DFT (LDA) gives a periodic (110) heterostructure of alternating BaTiO3 and BaZrO3 perovskite layers (repeated bilayers of 1 and 1 cation planes, free of stress, P4mm symmetry, pseudocubic axes chosen so that a ≤ b) (remark: the same calculation in PBEsol on the r2SCAN+rVV10 structure missed its lab check) a high-frequency dielectric constant along a of 5.50, a high-frequency dielectric constant along b of 5.50 and an optical dielectric constant along the c axis of 5.12.

r²SCAN+rVV10 gives a MgO/ZnO superlattice (rock salt, (001) orientation) (repeated bilayers of 3 and 1 cation planes, free of stress, P4/mmm symmetry, pseudocubic axes chosen so that a ≤ b) (remark: not checked against measurements; from finite fields, so perhaps 2-3% low) a high-frequency dielectric constant along a of 3.34, a high-frequency dielectric constant along b of 3.34 and an optical dielectric constant along the c axis of 3.29.

DFT-PBEsol gives Ruddlesden-Popper Ba4Hf3O10 ((001) film at +2% biaxial strain, space group Cmce, the ideal Ruddlesden-Popper cell's axes a ≤ b) (remark: the same calculation in PBEsol on the r2SCAN+rVV10 structure missed its lab check; functionals give different space groups) a high-frequency dielectric constant along a of 4.55, a high-frequency dielectric constant along b of 4.55 and an optical dielectric constant along the c axis of 4.62.

DFT-PBEsol predicts that P/Li co-substituted rutile TiO2 (3 P and 1 Li per 16 f.u., each replacing one Ti) (lowest-energy configuration found, relaxed to zero stress, space group P1, parent rutile axes with a ≤ b) (remark: the same calculation in PBEsol on the r2SCAN+rVV10 structure missed its lab check; the rutile cell can't hold a distortion that may lower it) has a high-frequency dielectric constant along a of 5.24, a high-frequency dielectric constant along b of 5.28 and an optical dielectric constant along the c axis of 6.39.

DFT (LDA) predicts that BaTiO3 (perovskite, 8 f.u.) with 1 La-for-Ba and 1 Na-for-Ba substitutions (lowest-energy config. found, stress = 0, SG Cm, pseudocubic a ≤ b ≤ c) (remark: the same calculation in PBEsol on the r2SCAN+rVV10 structure missed its lab check) has a high-frequency dielectric constant along a of 6.41, a high-frequency dielectric constant along b of 6.31 and an optical dielectric constant along the c axis of 6.31.

DFT (LDA) predicts that the 8-formula-unit BaZrO3 perovskite supercell with 1 Na substituted for Ba and 1 F for O (lowest-energy configuration found, zero stress, Amm2, pseudocubic axes a ≤ b ≤ c) (remark: the same calculation in PBEsol on the r2SCAN+rVV10 structure missed its lab check; its symmetry isn't settled) has a high-frequency dielectric constant along a of 4.81, a high-frequency dielectric constant along b of 4.81 and an optical dielectric constant along the c axis of 4.67.

DFT-PBEsol predicts that perovskite-structured LaLuO3 ((110) film, biaxial ε∥ = +2%, SG Pnma, pc axes a ≤ b) (remark: the same calculation in PBEsol on the r2SCAN+rVV10 structure missed its lab check) has a high-frequency dielectric constant along a of 4.69, a high-frequency dielectric constant along b of 4.69 and an optical dielectric constant along the c axis of 4.49.

DFT-PBEsol gives SrHfO3 (perovskite, 8 f.u.) with 1 In-for-Hf and 1 Ta-for-Hf substitutions (stress-free P-1 structure, most stable ordering found, pseudocubic frame with a ≤ b ≤ c) (remark: the same calculation in PBEsol on the r2SCAN+rVV10 structure missed its lab check) a high-frequency dielectric constant along a of 4.46, a high-frequency dielectric constant along b of 4.49 and an optical dielectric constant along the c axis of 4.47.

DFT-PBEsol predicts that the 8-formula-unit BaTiO3 perovskite supercell with 2 Bi substituted for Ba and 2 Sc for Ti (single SQS realization, lattice and atoms fully relaxed at zero pressure, Cm, axes apc ≤ bpc ≤ cpc) (remark: the same calculation in PBEsol on the r2SCAN+rVV10 structure missed its lab check) has a high-frequency dielectric constant along a of 5.84, a high-frequency dielectric constant along b of 5.84 and an optical dielectric constant along the c axis of 5.42.

DFT (LDA) gives (In, Sb) co-doped anatase TiO2 (1 In_Ti + 1 Sb_Ti in 16 f.u.) (minimum-energy configuration among those sampled, fully optimized, Pm symmetry, axes as in undistorted anatase, ordered a ≤ b) (remark: the same calculation in PBEsol on the r2SCAN+rVV10 structure missed its lab check) a high-frequency dielectric constant along a of 6.43, a high-frequency dielectric constant along b of 6.30 and an optical dielectric constant along the c axis of 5.91.

PBEsol on r²SCAN+rVV10 geometries gives SrZrO3 (perovskite, 8 f.u.) with 1 Zn-for-Zr and 2 Ta-for-Zr substitutions (stress-free P-1 structure, most stable ordering found, pseudocubic frame with a ≤ b ≤ c) (remark: this method missed its lab check) a high-frequency dielectric constant along a of 4.71, a high-frequency dielectric constant along b of 4.69 and an optical dielectric constant along the c axis of 4.70.

PBEsol on r²SCAN+rVV10 geometries gives a MgO/ZnO superlattice (rock salt, (110) orientation) (repeated bilayers of 1 and 1 cation planes, free of stress, P4/mmm symmetry, pseudocubic axes chosen so that a ≤ b) (remark: this method missed its lab check) a high-frequency dielectric constant along a of 4.24, a high-frequency dielectric constant along b of 4.24 and an optical dielectric constant along the c axis of 4.25.

PBEsol on r²SCAN+rVV10 geometries gives TiO2 (anatase, 16 f.u.) with Sc on 1 of the Ti sites and Cl on 1 of the O sites (minimum-energy configuration among those sampled, fully optimized, Pm symmetry, axes as in undistorted anatase, ordered a ≤ b) (remark: this method missed its lab check) a high-frequency dielectric constant along a of 6.63, a high-frequency dielectric constant along b of 6.52 and an optical dielectric constant along the c axis of 6.15.

PBEsol on r²SCAN+rVV10 geometries predicts that the 8-formula-unit SrTiO3 perovskite supercell with 4 Bi substituted for Sr and 4 Sc for Ti (single quasirandom supercell relaxed to zero stress, Cc, pseudocubic axes ordered a ≤ b ≤ c) (remark: this method missed its lab check) has a high-frequency dielectric constant along a of 5.83, a high-frequency dielectric constant along b of 5.68 and an optical dielectric constant along the c axis of 5.68.